Q: What does DFT (PBEsol) give for barium ruthenium zinc nitride (Ba₂RuZnN) (P4/mmm)?
A: The elastic stiffness c33 is 288.4 GPa, the elastic stiffness c44 is 21.13 GPa, the νH is 0.292, the polycrystalline longitudinal sound velocity is 4.057 km/s, the isotropic aggregate VS is 2.197 km/s and the Debye temperature derived from elastic moduli is 252.7 K.

Task: estimate the DFT (PBEsol) result for Ge₃Si₄C₃ (Cm) (+1.5% biaxial (100) strain at constant perpendicular cell length).
Answer: DOS within ~0.2 eV of EF 0.107 states/eV per atom, strain-induced change in total energy 4.611 meV per atom and average in-plane stress (σxx + σyy)/2 (tensile > 0) 3.451 GPa

Task: estimate the hybrid DFT (HSE06) result for Au₄BSi (C2/m).
Answer: ΔHf 0.38 eV atom⁻¹

Task: estimate the DFT (LDA) result for CdAsI (P2₁/m) (+3% biaxial (001) strain at constant perpendicular cell length).
Answer: theoretical bandgap energy 0.00 eV

Q: What does DFT (LDA) give for K2NiF4-type Ca2SiO4 (I4/mmm)?
A: The theoretical smallest valence-to-conduction band gap at the same k-point is 4.983 eV.

Q: What does LAK give for ZrPtSSe₃ (Pm) (remark: doubtful: it includes the strain energy of another functional's geometry)?
A: The ΔHf is -0.90 eV atom⁻¹.

Q: What does MGGAC give for 1T-TiSe₂ (P3̄m1) (uniaxially strained by -0.75% along [112̄0])?
A: The DOS within ~0.2 eV of EF is 0.146 states/eV per atom.

Q: What does DFT (LDA) give for MnPd₂PtNi₄ intermetallic (P4/mmm)?
A: The net magnetic moment μ is 0.72 μB/atom.

Q: What does DFT (r2SCAN) give for zirconium iron carbide (ZrFeC₂) (P4/nmm) (remark: doubtful: a missing or small moment may come from starting with too little spin, or none)?
A: The DOS within ~0.2 eV of EF is 0.373 states/eV per atom.

Q: What does DFT (r2SCAN) give for LaAl4ScO9 (Cm) (remark: doubtful: it includes the strain energy of another functional's geometry)?
A: The ΔHf is -3.32 eV atom⁻¹.

Q: What does r2SCAN+D3(BJ) give for hafnium zirconium niobium sulfide (Hf₂ZrNbS₈) (P3m1) (external pressure of 6 GPa)?
A: The DOS within ~0.4 eV of EF is 0.220 states/eV per atom.

Task: estimate the hybrid DFT (HSE06) result for SrLaZnNbO₆ (P1) (lattice fixed to that of BaLaZnNbO₆).
Answer: theoretical bandgap energy 4.98 eV

Q: What does DFT (r2SCAN) give for SnCdTeSe (P4/mmm) (external pressure of 2 GPa)?
A: The DOS within ~0.2 eV of EF is 0.155 states/eV per atom and the Fermi velocity averaged over the Fermi surface is 8.014 10⁵ m/s.

Task: estimate the DFT (r2SCAN) result for Ga₃Al₂P₄Sb (R3m).
Answer: mh* (harmonic average over directions) 0.221 mₑ and median ħω of optical transitions 4.673 eV

Task: estimate the mBJ result for double perovskite Sr₂AlTaO₆.
Answer: mh* (harmonic average over directions) 1.301 mₑ and median ħω of optical transitions 10.68 eV

Task: estimate the DFT (LDA) result for HfPdAgAl intermetallic (F4̄3m).
Answer: ΔHf -0.52 eV atom⁻¹

Task: estimate the DFT (r2SCAN) result for Mg2Nb2Sc (I4/mmm).
Answer: ΔHf 0.16 eV atom⁻¹

Q: What does hybrid DFT (HSE06) give for CsFeI₂Br (C2/m) (two-up, one-down spin sequence)?
A: The theoretical bandgap energy is 2.65 eV.

Task: estimate the PBEsol+DMFT result for Ni5TiS2 (I4/mmm).
Answer: theoretical bandgap energy 0.00 eV

Task: estimate the PBEsol+U result for GdSn3 (P4/mmm) (-1.5% uniaxial strain along [110]).
Answer: net magnetic moment μ 0.00 μB/atom

Q: What does mBJ give for zinc chromium oxide (Zn₃CrO₆) (R3)?
A: The median ħω of optical transitions is 2.693 eV.

Q: What does AK13 give for NOClF4 (I4cm) (at 2 GPa)?
A: The theoretical smallest valence-to-conduction band gap at the same k-point is 2.201 eV.

Q: What does GFN1-xTB (tight binding) give for Al3GaBP5 (Cm) (-1% uniaxial strain along [001])?
A: The volume per atom is 19.5 A^3/atom.

Q: What does DFT (PBEsol) give for Y₆PbGe₃Si₄ (P1) ((001) in-plane biaxial strain of -1.5%)?
A: The volume per atom is 21.0 A^3/atom.